We ran anisotropic Eliashberg theory in r2SCAN on Ti3GeO (Cmcm) (spin-orbit: if heavy) and found that its T$_{c}$ (anisotropic Eliashberg, r2SCAN, any SOC correction included) is 1.2 K.
When Dy$_{2}$RhGa$_{3}$ (Cm) is calculated with anisotropic Eliashberg theory in r2SCAN, the T$_{c}$ (anisotropic Eliashberg, r2SCAN, any SOC correction included) is 2.1 K.